formula; space group; case; functional; remark; result
ordered Si0.5Ge0.5; R-3m, #166; +1.5% biaxial strain in the (0001) plane, other dimensions held; WC; -; "energy relative to the unstrained cell 5.987 meV/atom; mean in-plane stress, positive in tension 2.924 GPa"
Ga2Ag3Ca; Cmmm, #65; -2% biaxial strain in the (001) plane; r2SCAN-L; doubtful; energy relative to the unstrained cell 4.726 meV/atom
ordered Ge0.25Si0.75; I-42d, #122; +3% uniaxial strain along [100]; GGA-PBEsol; -; "energy relative to the unstrained cell 6.756 meV/atom; uniaxial stress, positive in tension 3.573 GPa"
Mg2Hg2Se3Te; P3m1; +2% biaxial strain in the (0001) plane; AM05; -; "energy relative to the unstrained cell 5.365 meV/atom; mean in-plane stress, positive in tension 1.440 GPa"
BeO; P42/mnm; +1.2% biaxial strain in the (001) plane; GGA-PBEsol; -; "energy relative to the unstrained cell 2.324 meV/atom; mean in-plane stress, positive in tension 4.819 GPa"
HfZr4S3Se7; P3m1; +3% uniaxial strain along [11-20]; rVV10; -; "energy relative to the unstrained cell 7.044 meV/atom; uniaxial stress, positive in tension 2.939 GPa"
SnCa2Te3; Immm, #71; -1% uniaxial strain along [010]; DFT-LDA; -; "energy relative to the unstrained cell 1.166 meV/atom; uniaxial stress, positive in tension -1.249 GPa"
ZnNa2SiS2Se2; Fmm2, #42; -1.2% biaxial strain in the (010) plane; r2SCAN meta-GGA; -; "energy relative to the unstrained cell 2.102 meV/atom; mean in-plane stress, positive in tension -1.176 GPa"
Ga2Al2SbAs3; Pmm2, #25; +1.5% biaxial strain in the (001) plane, other dimensions held; DFT-LDA; -; "energy relative to the unstrained cell 5.008 meV/atom; mean in-plane stress, positive in tension 2.241 GPa"
Pt3Mo; Pmmn, #59; +1.6% biaxial strain in the (100) plane; PET-OMat-S (machine-learned potential); -; "energy relative to the unstrained cell 10.29 meV/atom; mean in-plane stress, positive in tension 6.414 GPa"
YSc2In2N5; R-3m; -2.25% biaxial strain in the (0001) plane, other dimensions held; r2SCAN meta-GGA; -; "energy relative to the unstrained cell 21.07 meV/atom; mean in-plane stress, positive in tension -12.10 GPa"
BiInO4; P2/c, #13; +3% biaxial strain in the (001) plane, other dimensions held; DFT-LDA; -; "energy relative to the unstrained cell 21.41 meV/atom; mean in-plane stress, positive in tension 8.256 GPa"
AuLiH2; R-3m, #166; +3% uniaxial strain along [0001], other dimensions held; PET-MAD-S 1.6 (machine-learned potential); -; "energy relative to the unstrained cell 2.761 meV/atom; uniaxial stress, positive in tension 2.726 GPa"
B3 ZnO; -; +4.5% uniaxial strain along [001], other dimensions held; GGA-PBEsol; -; "energy relative to the unstrained cell 10.38 meV/atom; uniaxial stress, positive in tension 7.440 GPa"
rock-salt SnTe; Fm-3m, #225; -2.25% uniaxial strain along [001]; r2SCAN meta-GGA; -; "energy relative to the unstrained cell 7.692 meV/atom; uniaxial stress, positive in tension -3.348 GPa"
ZnCdSSe; Cm; +1% biaxial strain in the (001) plane, other dimensions held; BLYP+D3(BJ); -; "energy relative to the unstrained cell 1.466 meV/atom; mean in-plane stress, positive in tension 1.193 GPa"
Hf2S; P6_3/mmc, #194; -1.2% biaxial strain in the (10-10) plane; HSE06 hybrid DFT; -; "energy relative to the unstrained cell 5.216 meV/atom; mean in-plane stress, positive in tension -3.546 GPa"
cubic BAs; F-43m; +0.8% uniaxial strain along [110]; r2SCAN meta-GGA; -; "energy relative to the unstrained cell 0.837 meV/atom; uniaxial stress, positive in tension 2.503 GPa"
NbRh3; Pm-3m; -3% biaxial strain in the (111) plane; PET-OMat-S (machine-learned potential); -; "energy relative to the unstrained cell 49.45 meV/atom; mean in-plane stress, positive in tension -19.26 GPa"
WBaSe4; I4_1/amd, #141; -2% biaxial strain in the (001) plane; r2SCAN meta-GGA; -; "energy relative to the unstrained cell 4.058 meV/atom; mean in-plane stress, positive in tension -0.947 GPa"
Co2Al2Si; P-3m1; +2% uniaxial strain along [0001], other dimensions held; MACE-MPA-0 (machine-learned potential); -; "energy relative to the unstrained cell 5.078 meV/atom; uniaxial stress, positive in tension 6.067 GPa"
Li2CdSiSe4; I-4; -2.4% uniaxial strain along [100]; vdW-DF-cx; -; "energy relative to the unstrained cell 1.013 meV/atom; uniaxial stress, positive in tension -0.558 GPa"
Ni7Mn; Fm-3m, #225; -2.25% biaxial strain in the (001) plane, other dimensions held; MEAM (force field); -; "energy relative to the unstrained cell 14.95 meV/atom; mean in-plane stress, positive in tension -10.16 GPa"
Cu; Fm-3m; +2% uniaxial strain along [001]; GFN1-xTB (tight binding); -; "energy relative to the unstrained cell 0.434 meV/atom; uniaxial stress, positive in tension 0.582 GPa"